DFT results

Compound, Space group, Method, Bulk modulus [GPa]
Ca2Si5N8, #9, r2SCAN meta-GGA, 175
strontium diarsenate, #12, r2SCAN meta-GGA, 74
NaNdFeWO6, #4, r2SCAN+U, 133
AgSbSe, #62, r2SCAN meta-GGA, 43
SmCoSi, #129, r2SCAN meta-GGA, 80
Sr2Ir, #225, r2SCAN meta-GGA, 41
BaCaCu2O4, #123, r2SCAN+U, 124
Gd3Cu4P4O2, #139, r2SCAN+U, 104
Fe13Co3, Pm-3m, r2SCAN meta-GGA, 195
Hg3SeS2, Cc, r2SCAN meta-GGA, 55
Y7Pt3, P63mc, r2SCAN meta-GGA, 63
La4PtSe3, #65, r2SCAN+rVV10, 71
MgHgCd2Te4, I-42m, r2SCAN+rVV10, 42
TiCoGa5, P4/mmm, r2SCAN meta-GGA, 122
Zr6CdTl, Fm-3m, r2SCAN meta-GGA, 99
Hf2O, #162, r2SCAN meta-GGA, 185
Fe8Co2Ga, C2/m, r2SCAN meta-GGA, 174
SrLaMgRuO6, #4, r2SCAN meta-GGA, 148
CuGeAsTe, #31, r2SCAN meta-GGA, 63
GdZn3N3, #194, r2SCAN meta-GGA, 153
Cs2PdAs2, Cmcm, r2SCAN+rVV10, 23
ilmenite sodium bismuthate(V), -, r2SCAN+rVV10, 72
copper(II) aluminate, #141, r2SCAN+U, 206
Ti2Nb5Mo4, C2/m, r2SCAN meta-GGA, 184
HgZn3Te4, #121, r2SCAN+rVV10, 50
CoIr2, #71, r2SCAN meta-GGA, 300
Zr2Se3, #12, r2SCAN+rVV10, 74
Mg2HgTe3, #9, r2SCAN+rVV10, 40
L10 MnPd, P4/mmm, r2SCAN meta-GGA, 143
Sr4SnN4, P21/c, r2SCAN meta-GGA, 70
TaV3O6, R3, r2SCAN+U, 187
HfTiC2, #166, r2SCAN meta-GGA, 250